DFT results

A Sn_Nb center in beta-Nb2C (P-31m, #162) (1/18 substitution) was studied in GGA-PBEsol (remark: doubtful: the average over energy may be far from the value at the Fermi level itself, and can even change the other way), where its near-Fermi-level density of states (DOS, window half-width ≈ 0.4 eV) equals 0.476 states/eV per atom.
A Ge_Al center in tetragonal BaZn3Al4 (P4/mmm, #123) (1/16 substitution) was studied in rMS-RPBEl (remark: doubtful: it includes the strain energy of another functional's geometry), where its substitution energy equals -0.07 eV.